DFT results

We ran r²SCAN on CaBiCuS3 (P21/m) and found that its E(VB) − E(VB−1) is 0.16 eV.

We ran r²SCAN on Rb2Li2HfS4 (C2/m) and found that its E(VB) − E(VB−1) is 0.07 eV.

We ran r2SCAN+rVV10 on C11H11BrO2 (P-1) and found that its E(VB) − E(VB−1) is 0.23 eV.

When Ac4N2Se2S (C2/m) is calculated with r2SCAN+rVV10, the E(VB) − E(VB−1) is 0.55 eV.

When C8HN4O2Rb (P2_1/c) is calculated with r2SCAN+rVV10, the E(VB) − E(VB−1) is 0.00 eV.

When ZnGa2TeO6 (C2/c) is calculated with r²SCAN, the E(VB) − E(VB−1) is 0.00 eV.

We ran r2SCAN+rVV10 on Rb2SiOS2 (C2/m) and found that its E(VB) − E(VB−1) is 0.00 eV.

We ran r2SCAN+rVV10 on (NH4)2(N2H6)(SO4)2 (P-1) and found that its E(VB) − E(VB−1) is 0.00 eV.